Simulation summary

rev-vdW-DF2 gives the band of the O-H stretch of OH bonded to Hf (the highest in wavenumber of 3 such; one mode per cell) at the reacting site after the step O-HfCl(OH)2* + H2O → O-Hf(OH)3* + HCl (earlier: HfCl4 binds at O-H and loses Cl as HCl, then H2O replaces the grafted group's Cl with OH, releasing HCl (twice)) on hydroxylated (101) face of α-cristobalite SiO₂ with 4.9 OH nm⁻² present as single silanols (1.6 nm² cell) (remark: the product may have lower forms) a mean length of the stretching bonds of 0.964 Å. rev-vdW-DF2 predicts that the band of the antisymmetric C-H stretch of CH3 bonded to three Mo (the higher in wavenumber of 2 such; one mode per cell) at the reacting site after the step NMe2* → NMe* + CH3* (earlier: NMe2 is adsorbed alone) on clean Mo(110) (1.1 nm² cell) (remark: the product may have lower forms) has a mean length of the stretching bonds of 1.123 Å.